First-principles data

GGA-PBEsol gives CuMg2AlSe4 [I-42m] a volume of 23.6 Å³/atom. r²SCAN predicts that Co3GeAs2 [P-62m] has a volume of 13.9 Å³/atom. r²SCAN predicts that ZrNi2Zn3 [Imm2] has a volume of 13.8 Å³/atom. r²SCAN gives LiAl3ON3H [C2/m] a volume of 9.9 Å³/atom.